Computed values

| Formula | Symmetry | Case | Functional | Remark | Result |
|---|---|---|---|---|---|
| V₆MnCo | Cmmm | Cmmm order | GGA-PBEsol | - | DOS within ~0.4 eV of EF 0.872 states/eV per atom; ΔE relative to the P4/mmm configuration -0.304 meV atom⁻¹ |
| Fe₃Pd₂Ni | Imma | +0.8% biaxial strain in the (001) plane | r²SCAN | - | DOS within ~0.4 eV of EF 0.629 states/eV per atom; spin polarization near EF -58.66 %; largest local magnetic moment (spin contribution) 3.214 μ_B; energy difference ΔE with respect to the unstrained lattice 0.973 meV atom⁻¹; mean in-plane normal stress in the tension-positive convention 1.479 GPa |
| PuNi₂Si₂ | I4/mmm | - | HSE | - | DOS within ~0.4 eV of EF 0.778 states/eV per atom; largest local magnetic moment (spin contribution) 4.618 μ_B |
| Sn₄SeS₃Te₄ | Cm | +2.4% shear strain between [010] and [100] | r2SCAN+D3(BJ) | - | DOS within ~0.4 eV of EF 0.175 states/eV per atom; energy difference ΔE with respect to the unstrained lattice 0.474 meV atom⁻¹; tangential stress 0.223 GPa |
| Sc₅HfN₅ | C2/m | at 3 GPa | WC | - | DOS within ~0.4 eV of EF 0.282 states/eV per atom |
| Sn₂In₂Te₅ | P3̄m1 | P-3m1 order with 29% unlike pairs | rev-vdW-DF2 | - | DOS within ~0.4 eV of EF 0.375 states/eV per atom |
| LaZnHfAs₃ | P2₁/m | +2.4% uniaxial strain along [001] | MS-B86bl | - | DOS within ~0.4 eV of EF 0.130 states/eV per atom |
| Y₂Ru₃RhB₄C₂ | C222 | - | r²SCAN | doubtful: the average over energy may be far from the value at the Fermi level itself, and can even change the other way | DOS within ~0.4 eV of EF 0.656 states/eV per atom |